DFT results

According to r2SCAN on HSE06 geometries, a complex of a substitutional Se impurity and a substitutional Bi impurity in diamond cubic Si (space group Fd3̄m) (charge 0, spin 1/2, about C3v symmetry, nucleus: Si with 4 Si at 2.36 Å, 3.66 Å from the atom with the most spin, mean of 6 alike) (remark: probably depends on the cell's size; the isotropic part lacks core polarization) has an isotropic ²⁹Si hyperfine parameter A_iso of -14.6 MHz and an axial spin-dipolar term b of the ²⁹Si A-tensor (A∥ = a_iso + 2b) of -0.75 MHz.